First-principles data

Within SevenNet-0 (machine-learned potential), N<sub>2</sub>ScY (C2/m) is found to have a V/N of 13.2 Å³/atom. PtS<sub>2</sub>Se<sub>2</sub>Zr (P2/m) was studied in B3LYP, where its calculated min. direct gap equals 1.840 eV. Pb<sub>3</sub>Si<sub>2</sub>Sn<sub>3</sub> (Pmm2) (P = 2 GPa) was studied in LDA, where its density of electronic states g(E) within roughly 0.2 eV on either side of the Fermi level equals 0.177 states/eV per atom. Within GGA-PBE, CaH<sub>6</sub>Li<sub>2</sub>Sr (P4/mmm) (remark: doubtful) is found to have a CBM effective mass of 0.45 m_e.